Simulation summary

| Crystal | Space group | Theory | Remark | Result |
|---|---|---|---|---|
| Pd6Ag5Au | C2/m | r2SCAN meta-GGA | - | imaginary part of the dielectric constant due to interband transitions at 0.5 eV 27; imaginary part of the dielectric constant due to interband transitions at 0.75 eV 26; imaginary part of the dielectric constant due to interband transitions at 1 eV 25; imaginary part of the dielectric constant due to interband transitions at 1.25 eV 22; imaginary part of the dielectric constant due to interband transitions at 1.5 eV 19; imaginary part of the dielectric constant due to interband transitions at 2 eV 15 |
| Cl4Cs2I2Nb | I4/mmm | HSE06 hybrid DFT | - | maximum absolute local magnetic moment on Nb (atomic-sphere integration) 0.64 Bohr magnetons |
| Cu2ZnO4 | Pbcm | r2SCAN shifted to the HSE06 gap | - | zero-frequency electronic refractive index 2.96; ε_inf 8.76; refractive index at a wavelength of 589 nm 3.77; long-wavelength birefringence 0.608; 589 nm birefringence 0.862; lowest photon energy with direct absorption coefficient α_dir ≥ 1 μm⁻¹ 2.07 eV |
| Sb6Sc5Y | C2/m | r2SCAN+rVV10 | - | absorption cross section per unit volume of a small sphere in water from 400 to 700 nm 13 μm²/μm³; absorption cross section per unit volume of a small sphere in water from 700 to 1350 nm 4.4 μm²/μm³ |
| AlIr2Y2 | Immm | r2SCAN meta-GGA | metallic, and in good metals electrons carry most of the heat | Pugh ratio (K/G) 2.97; longitudinal sound velocity 4.43 km s⁻¹; transverse elastic wave velocity v_t 2.13 km s⁻¹; Debye velocity 2.40 km s⁻¹; T_Debye 262 K; minimum lattice contribution to the thermal conductivity 0.65 W m⁻¹ K⁻¹ |
| Li15(NH)7(NH2) | Pc | r2SCAN shifted to the HSE06 gap | - | lowest photon energy with direct absorption coefficient α_dir ≥ 1 μm⁻¹ 4.02 eV; computed E_onset − E_g 0.12 eV; lowest photon energy with direct absorption coefficient α_dir ≥ 10 μm⁻¹ 4.69 eV; α_dir(589 nm) 0.00 per μm; ideal PCE at 0.5 μm absorber thickness (direct transitions only) 0.0 % |
| Ir2S3 | Pbcn | r2SCAN + spin-orbit coupling | - | SOC-induced valence-band spin splitting 0.00 meV; valence-band spin-splitting coefficient α 0.00 eV Å; spin splitting of the conduction band 0.00 meV; conduction band spin splitting parameter α_c 0.00 eV Å |
| RbTbTe2 | R-3m | r2SCAN+rVV10 | - | energy spacing of the two uppermost valence bands 0.00 eV |
| AlFeMnNi | F-43m | r2SCAN meta-GGA | - | colour parameter L* 78; CIELAB a* (+ red, − green) 0.00; CIELAB b* (+ yellow, − blue) 1; C* 1 |
| CuFeBr4 | C2221 | r2SCAN+U+rVV10 | - | m*_h,b 3.5 mₑ; effective mass of holes in the a direction 4.6 mₑ; c-axis hole effective mass 12 mₑ |
| Fe2Ni8Sn | C2/m | r2SCAN meta-GGA | - | formation energy per atom -0.07 eV per atom |
| Mg5P4Sr | P-3m1 | r2SCAN meta-GGA | - | elastic stiffness constant C11 116 GPa; elastic stiffness constant C12 50.1 GPa; elastic stiffness constant C13 29.7 GPa; elastic stiffness constant C33 110 GPa; elastic stiffness constant C44 37.7 GPa; elastic stiffness constant C14 -12.0 GPa |
| AcURu2 | R-3m | r2SCAN meta-GGA | - | real part ε_1 of the complex permittivity for 633 nm light 5.1; imaginary part of the dielectric function at 633 nm 32 |
| B2Co2Nb | P2_1/m | r2SCAN meta-GGA | - | absorption cross section per unit volume of a small sphere in water from 400 to 700 nm 11 μm²/μm³; absorption cross section per unit volume of a small sphere in water from 700 to 1350 nm 3.5 μm²/μm³ |
| AlGdPt2Si | P4/nmm | r2SCAN meta-GGA | - | D(E_F) 0.54 per eV per atom |
| CsFe2Se3 | Cmcm | r2SCAN+rVV10 | - | conduction-band effective mass 5.00 mₑ |
| Ga5HfRh6 | Cmmm | r2SCAN meta-GGA | - | hafnium 5d occupation number per atom 2.8; Hf 5d-band center vs. E_F (occupied states) -3.84 eV; rhodium 4d occupation number per atom 8.4; Rh 4d-band center vs. E_F (occupied states) -3.16 eV; gallium 4s occupation number per atom 1.0; Ga 4s-band center vs. E_F (occupied states) -8.07 eV |
| Br3Ir | P-31m | HSE06 hybrid DFT | - | computed min. direct gap 2.97 eV; computed band gap in the presence of spin-orbit coupling 2.74 eV; computed lowest direct bandgap including spin-orbit interaction 2.85 eV |
| C16H24CoN6O12 | P-1 | r2SCAN+rVV10 | - | conduction-band effective mass 25.00 mₑ |
| GaLa3MgSe7 | P6_3 | r2SCAN+rVV10 | - | B_0 52 GPa |
| La2NiSb2 | P63/mmc | r2SCAN+rVV10 | - | shear modulus G 35.2 GPa; modulus of elasticity in tension 91.4 GPa; lateral contraction ratio ν 0.30; theoretical density 6.93 g/cm³; K 74.7 GPa; A^U 0.49 |
| Dion–Jacobson BiNb2O7Rb | - | r2SCAN shifted to the HSE06 gap | - | real part of the refractive index for E ∥ a at 589 nm 2.16; real part of the refractive index for E ∥ b at 589 nm 2.17; c-axis refractive index at 589 nm 2.14 |
| MnPd10 | C2/m | r2SCAN meta-GGA | metallic, and in good metals electrons carry most of the heat | Pugh ratio (K/G) 2.85; longitudinal sound velocity 4.78 km s⁻¹; transverse elastic wave velocity v_t 2.34 km s⁻¹; Debye velocity 2.63 km s⁻¹; T_Debye 318 K; minimum lattice contribution to the thermal conductivity 0.87 W m⁻¹ K⁻¹ |
| C8H5N4NaO4 | P-1 | r2SCAN+rVV10 | - | conduction-band effective mass 6.60 mₑ |
| La2PPd2Pt4 | I4/mmm | r2SCAN meta-GGA | - | theoretical density 12.7 g/cm³ |
| AlAu2CuZn | P2_1/m | r2SCAN meta-GGA | - | Cu 3d PDOS at E_F (states/eV/Cu atom) 0.052; Au 5d PDOS at E_F (states/eV/Au atom) 0.052; Zn 3d PDOS at E_F (states/eV/Zn atom) 0.005; Al 3p PDOS at E_F (states/eV/Al atom) 0.26 |
| Ag5Cl6K | C2/m | r2SCAN shifted to the HSE06 gap | - | lowest photon energy with direct absorption coefficient α_dir ≥ 1 μm⁻¹ 4.12 eV; computed E_onset − E_g 1.17 eV; lowest photon energy with direct absorption coefficient α_dir ≥ 10 μm⁻¹ 4.80 eV; α_dir(589 nm) 0.00 per μm; ideal PCE at 0.5 μm absorber thickness (direct transitions only) 0.3 % |
| PTaTi | Pnma | r2SCAN meta-GGA | - | real part ε_1 of the complex permittivity for 633 nm light 3.0; imaginary part of the dielectric function at 633 nm 26 |
| NNa5O4W | Cmc2_1 | r2SCAN meta-GGA | - | average Bader volume of Na 8.7 Å^3; average Bader volume of W 11.1 Å^3; average Bader volume of O 17.6 Å^3; average Bader volume of N 24.0 Å^3 |
| CeF5KOTl2 | I4mm | r2SCAN meta-GGA | - | formation energy per atom -2.84 eV per atom |
| Ba2GaS5Sn | Cmc2_1 | r2SCAN+rVV10 | - | elastic stiffness constant C44 17.2 GPa; elastic stiffness constant C55 38.7 GPa; elastic stiffness constant C66 32.3 GPa |
| Ni12Si3Ti | P4/mmm | r2SCAN meta-GGA | - | imaginary part of the dielectric constant due to interband transitions at 0.5 eV 34; imaginary part of the dielectric constant due to interband transitions at 0.75 eV 53; imaginary part of the dielectric constant due to interband transitions at 1 eV 54; imaginary part of the dielectric constant due to interband transitions at 1.25 eV 58; imaginary part of the dielectric constant due to interband transitions at 1.5 eV 58; imaginary part of the dielectric constant due to interband transitions at 2 eV 32 |